{"formula": "an O vacancy holding one H in amorphous In-Ga-Zn oxide (In:Ga:Zn = 2:3:1)", "case": "charge 0, with H bonded to Ga at 1.62 Å, Ga at 1.98 Å, and 2.58 Å from the nearest O", "xc": "r2SCAN", "remark": "a learned potential made the glass", "QB(H) [e]": -0.48}
{"formula": "CH3C(C)(CH2)NH2 adsorbed on Co(0001)", "xc": "rev-vdW-DF2", "shortest interfacial C–Co bond, adsorbate C to surface Co [Å]": 1.85, "shortest interfacial N–Co bond, adsorbate N to surface Co [Å]": 2.12, "longest C-C bond length in the adsorbate [Å]": 1.57, "d(C–N) in the adsorbate [Å]": 1.50}
{"formula": "gaseous Mo2Cl10 in the saturated vapor over solid Mo2Cl10", "case": "molecular crystal, space group C2/m, 3 formula units per primitive cell", "xc": "PBE0-D4//rev-vdW-DF2", "remark": "the same calculation in rev-vdW-DF2 missed its lab check on differences between like compounds; melting and decomposition are ignored; the crystal's vibrations may need more k-points; the crystal's electronic state is unsure", "mol. frac. at temp. where VP is 1 Torr": 2.7e-05}
{"formula": "bare W(110)", "case": "reaction [C5H14NSi]* + SiH2(NEt2)2 → NEt2* + [C5H14NSi]SiH2(NEt2)* (SiH2(NEt2)2 = bis(diethylamino)silane) at a full inhibitor layer of (dimethylamino)trimethylsilane (bound by SiMe3(NMe2) → SiC5H14N* + ½ H2; 2.0 per nm²), 1.48 nm² cell, gas at 10 Pa", "xc": "transition-state theory on r2SCAN+rVV10", "remark": "not checked against measurements; from a constrained structure, not a true saddle; the final products' energy is unknown; with estimated vibrations", "log10 of the net rate per site in s⁻¹ at 150 °C, ignoring competing reactions": -44.6, "log10 of the net rate per site in s⁻¹ at 250 °C, ignoring competing reactions": -36.8, "log10 of the net rate per site in s⁻¹ at 350 °C, ignoring competing reactions": -31.5}
{"formula": "a 2-atom Rh cluster on bare MgO(100)", "case": "unreacted with the surface", "xc": "HSE06+D3(BJ)//r2SCAN+rVV10", "remark": "the same calculation in r2SCAN+rVV10 missed its lab check", "energy of the heaped or upright form less the flat-lying form [eV]": 0.51}
{"formula": "isolated system of one neutral strontium atom and one neutral hafnium atom", "case": "lowest electronic state found, spin-unrestricted", "xc": "scalar-relativistic r2SCAN", "⟨S²⟩ at 0.35 Å": 2.01, "⟨S²⟩ at 0.4 Å": 2.01, "⟨S²⟩ at 0.45 Å": 2.01, "⟨S²⟩ at 0.5 Å": 2.13, "⟨S²⟩ at 0.6 Å": 2.05, "⟨S²⟩ at 0.7 Å": 2.02}
{"formula": "MoF4 adsorbed on Mo(321)", "xc": "r2SCAN+rVV10//rev-vdW-DF2", "remark": "the same calculation in rev-vdW-DF2 missed its lab check; some starts fell apart, so it may be short-lived", "E_ads (negative if bound) [eV]": -5.53, "formation energy w.r.t. Mo(s) + HF(g) + H2(g) [eV]": -5.53}
{"formula": "reaction RhCp(CO)2* + O* → Rh(cyclo[CCHCHCHCH])(CO)2* + OH* on Rh(111) precovered with 5.1 O per nm²", "case": "1.57 nm² cell", "xc": "rev-vdW-DF2", "remark": "this method missed its lab check on clean surfaces' barriers", "activation barrier with respect to the separately adsorbed reactants [eV]": 1.72}
{"formula": "pseudomorphic Nb on clean Ti-terminated TiN(111)", "xc": "PBEsol", "remark": "the same calculation in r2SCAN+rVV10 missed its lab check on wetting; the slab's magnetism may be an artefact", "wetting energy per atom for monolayer 1 (relative to unstrained bulk metal, negative if wetting is favorable) [eV]": 0.24, "incremental formation energy per atom of layer 2 vs. unstrained bulk metal [eV]": 0.02, "incremental formation energy per atom of layer 3 vs. unstrained bulk metal [eV]": 0.09, "excess surface energy of the monolayer-covered substrate over the bare substrate, bulk-metal reference [J m-2]": 0.50}
{"formula": "V_O+H complex in a-GaZnO with Ga:Zn = 1:5", "case": "charge +1, with H bonded to Ga at 1.62 Å, Zn at 1.89 Å, and 2.74 Å from the nearest O", "xc": "r2SCAN", "remark": "a learned potential made the glass; this method's wavenumbers just missed their lab check", "maximum harmonic vibrational wavenumber of H [cm^-1]": 1681, "QB(H) [e]": -0.45}
{"formula": "the reaction cyclo[C(C(C)(CH2))CHCHC(CO)CHCH]* → cyclo[C(CC)CHCHC(CO)CHCH]* + CH2* on Ru(10-11)", "xc": "r2SCAN+rVV10//rev-vdW-DF2", "remark": "not checked against measurements", "reaction energy with each species adsorbed separately [eV]": 0.05}
{"formula": "otherwise H-covered 4H-SiC(000-1)", "case": "reaction SiCl2(g) + CH3* → CH2(SiHCl2)* (insertion in a surface bond) at a surface C atom, a neighbouring C bears H, 0.98 nm² cell", "xc": "rev-vdW-DF2//r2SCAN+rVV10", "remark": "not checked against measurements", "E_ads before reaction (negative = bound) [eV]": -0.32, "energy change on going from the separated reactants to the product [eV]": -1.31}
{"formula": "amorphous In-Ga-Zn oxide (In:Ga:Zn = 1:3:2)", "case": "Ga atom (bonded to 4 O; 3.88 Å from the defect) at an O vacancy (charge +2; the missing O was bonded to 1 In, 1 Ga and 2 Zn; nearest metals In at 2.4 Å, Zn at 2.5 Å, Zn at 2.8 Å, Ga at 3.0 Å and Ga at 3.3 Å)", "xc": "HSE06 on r2SCAN geometries", "remark": "such values missed their lab check; a learned potential made the glass", "⁷¹Ga C_Q [MHz]": 20.2}
{"formula": "wurtzite Al0.67Sc0.33N(0001) capacitor with short-circuited Al(111) electrodes", "case": "8 cation planes thick, ordered alloy with zigzag chains of the rarer cation, fcc Al strained to fit the film, abrupt single-domain model, with 1 N added for each outermost cation at its top interface", "xc": "PBEsol on r2SCAN+rVV10 geometries", "remark": "not checked against measurements; an electrode reconstructed", "areal energy difference ΔE/A (polarised up minus polarised down) [J m-2]": 0.75}
{"formula": "gaseous SiCl(OMe)2⁺", "case": "singlet, cation of: chlorodimethoxosilicon", "xc": "ωB97X-D3(BJ)", "Hirshfeld charge of the silicon atom [e]": 0.78, "Hirshfeld charge of the chlorine atom [e]": 0.09, "Hirshfeld partial charge of each methoxide ligand [e]": 0.06}
{"formula": "wurtzite AlN", "sg": "P63mc", "case": "O on N's site next to O on N's site, charge -2", "xc": "r2SCAN", "remark": "such values missed their lab check, which had only other elements", "ΔEB(Al 2p) w.r.t. perfect bulk (initial-state approx., 1 atom, 3.4 Å from defect center) [eV]": -1.34, "ΔEB(Al 2p) w.r.t. perfect bulk (initial-state approx., 1 atom, 4.4 Å from defect center) [eV]": -1.12}
{"formula": "antipolar orthorhombic (Pbca) HfO2 with Si on 6.25% of the cation sites", "case": "clamped to the polar phase's (001) plane at -2% biaxial strain, in its own lowest orientation, one quasi-random Hf30Si2O64 cell", "xc": "LDA", "remark": "not checked against measurements", "min(apc, bpc, cpc) [Å]": 4.849, "intermediate-length cell edge in the pseudocubic setting [Å]": 5.040, "max(apc, bpc, cpc) [Å]": 5.103}
{"formula": "α-cristobalite SiO2(101) with 4.9 single silanols per nm²", "case": "band of the rock of CH3 bonded to N (mixed with the antisymmetric N-C stretch of CH3 bonded to N; the 4th highest in wavenumber of 4 such; one mode per cell) at the reacting site after the step O-H* + SiMe2(NMe2)2 → O-SiMe2(NMe2)* + HNMe2, 1.6 nm² cell", "xc": "rev-vdW-DF2", "remark": "such values missed their lab check in r2SCAN+rVV10; the product may have lower forms", "harmonic vibrational wavenumber ν̃ [cm^-1]": 1039}
{"formula": "the reaction SiBrCH3* → SiCH3* + Br* on Si-terminated TiSi(210) (axes b < c < a)", "xc": "optB88-vdW//rev-vdW-DF2", "remark": "not checked against measurements", "reaction energy with each species adsorbed separately [eV]": 0.14}
{"formula": "the aqueous cleavage of the Si-Ge bond of SiH(OH)2-GeH3 (a cluster model of SiGe) by HF2⁻", "case": "3 further explicit waters, etchant at 1 mol/L, associative path", "xc": "ωB97M-V/SMD//B3LYP-D4", "remark": "this method missed its lab check", "relative Gibbs energy of the pre-reactive complex (25 °C, separated reactants as zero) [kJ mol⁻¹]": 11.6, "ΔG‡(TS1) vs. separated reactants (Si–F formation, 25 °C) [kJ mol⁻¹]": 45.6, "free energy of intermediate 1 (adduct) at 25 °C with respect to the separated reactants [kJ mol⁻¹]": 22.0, "Gibbs free energy of TS2 (Si–Ge bond cleavage) relative to the separated reactants at 25 °C [kJ mol⁻¹]": 32.3, "Gibbs energy of the 2nd intermediate with respect to the infinitely separated reactants at 25 °C (bond ruptured, new group attached to the centre) [kJ mol⁻¹]": 8.5, "Gibbs free energy of TS3 (3 H transfers) relative to the separated reactants at 25 °C [kJ mol⁻¹]": 18.0}
{"formula": "Ge (germanium)", "case": "substitutional aluminum atom (Al_Ge), in its lowest form at each charge", "xc": "HSE06", "change in defect formation energy at -1.5% volumetric strain under hydrostatic deformation, charge state -1, Fermi level at the VBM [meV]": 18, "change in defect formation energy at +1.5% volumetric strain under hydrostatic deformation, charge state -1, Fermi level at the VBM [meV]": -18, "change in defect formation energy at -2% biaxial strain in the (001) plane for charge state -1, with the Fermi level at the VBM [meV]": -73, "change in defect formation energy at +2% biaxial strain in the (001) plane for charge state -1, with the Fermi level at the VBM [meV]": -213, "formation energy relative to the unstrained crystal at -1% strain under [110] uniaxial stress, charge -1, Fermi energy at the valence band edge [meV]": -61, "formation energy relative to the unstrained crystal at +1% strain under [110] uniaxial stress, charge -1, Fermi energy at the valence band edge [meV]": -52}
{"formula": "a-InGaZnO (In:Ga:Zn = 5:1:6)", "case": "O atom (bonded to 1 In and 3 Zn; 3.26 Å from the defect) at an O vacancy (charge +2; the missing O was bonded to 1 In and 3 Zn; nearest metals Zn at 2.0 Å, In at 2.3 Å, Zn at 2.4 Å, Zn at 2.5 Å and In at 3.6 Å)", "xc": "r2SCAN", "remark": "such values missed their lab check; a learned potential made the glass", "electric quadrupole coupling constant C_Q of the O-17 nucleus [MHz]": 2.48, "quadrupolar asymmetry parameter ηQ": 0.30}
{"formula": "rhombohedral ZnInGaO4 (IGZO)", "sg": "R3m, No. 160", "case": "zirconium-for-indium substitution (Zr_In), in the growth that favours it most, with chemical potentials relative to the elements of -5.1 eV for Zr and -0.02 eV for In", "xc": "r2SCAN with HSE06 band edges + a hydrogenic model with r2SCAN's band mass", "remark": "not checked against measurements", "E_form at the VBM (q = 0) [eV]": 0.72}
{"formula": "gaseous InMeCl2", "case": "name: dichloro(methyl)indium", "xc": "ωB97X-D3(BJ)", "Hirshfeld charge of the indium atom [e]": 0.64, "methyl ligand Hirshfeld charge q(Me) [e]": -0.10, "Hirshfeld charge on each Cl atom [e]": -0.28}